## gaseous SeCl2, name: selenium dichloride
ωB97X-D3(BJ) results
zero-point energy: 0.065 eV

## gaseous TeCl(SH)⁺, doublet, cation of: chloro(sulfanyl)tellurium
ωB97X-D3(BJ) results
zero-point energy: 0.295 eV

## gaseous AlMe2(StBu)⁺, doublet, cation of: (tert-butanethiolato)dimethylaluminium
ωB97X-D3(BJ) results
zero-point energy: 5.327 eV

## gaseous POBr3⁺, doublet, cation of: tribromooxophosphorus
ωB97X-D3(BJ) results
zero-point energy: 0.199 eV
lowest harmonic vibrational wavenumber: 104 cm-1
maximum harmonic wavenumber ν̃_max: 958 cm-1

## gaseous GaMe2(acac)⁻, doublet, anion of: (acetylacetonato)dimethylgallium
ωB97X-D3(BJ) results
zero-point energy: 4.940 eV

## gaseous PPhCl2, name: dichloro(phenyl)phosphine
ωB97X-D3(BJ) results
zero-point energy: 2.612 eV

## gaseous ScMe⁺, doublet, cation of: methylscandium
ωB97X-D3(BJ) results
zero-point energy: 0.897 eV
lowest harmonic vibrational wavenumber: 245 cm-1
maximum harmonic wavenumber ν̃_max: 3107 cm-1

## gaseous Ti(OH)⁻, triplet, anion of: hydroxotitanium
ωB97X-D3(BJ) results
zero-point energy: 0.303 eV

## gaseous RuClBr3, name: tribromochlororuthenium
ωB97X-D3(BJ) results
zero-point energy: 0.110 eV
lowest harmonic vibrational wavenumber: 64 cm-1
maximum harmonic wavenumber ν̃_max: 449 cm-1

## gaseous SiH2(OMe2)⁺, doublet, cation of: (dimethyl ether)dihydridosilicon
ωB97X-D3(BJ) results
zero-point energy: 2.693 eV

## gaseous AlHMeCl⁺, doublet, cation of: chlorohydrido(methyl)aluminium
ωB97X-D3(BJ) results
zero-point energy: 1.129 eV
lowest harmonic vibrational wavenumber: 58 cm-1
maximum harmonic wavenumber ν̃_max: 3250 cm-1

## gaseous IrCp2, name: bis(cyclopentadienyl)iridium
ωB97X-D3(BJ) results
zero-point energy: 4.555 eV

## gaseous YCp3, name: tris(cyclopentadienyl)yttrium
ωB97X-D3(BJ) results
zero-point energy: 6.920 eV

## gaseous BuPO3H2⁻, doublet, anion of: butylphosphonic acid
ωB97X-D3(BJ) results
remark: more diffuse functions might bind the anion more; the ion is at best metastable
zero-point energy: 4.258 eV

## gaseous TiClBr3, name: tribromochlorotitanium
ωB97X-D3(BJ) results
zero-point energy: 0.130 eV
lowest harmonic vibrational wavenumber: 78 cm-1
maximum harmonic wavenumber ν̃_max: 507 cm-1

## gaseous InCl(NH3), name: amminechloroindium
ωB97X-D3(BJ) results
zero-point energy: 1.032 eV
lowest harmonic vibrational wavenumber: 63 cm-1
maximum harmonic wavenumber ν̃_max: 3632 cm-1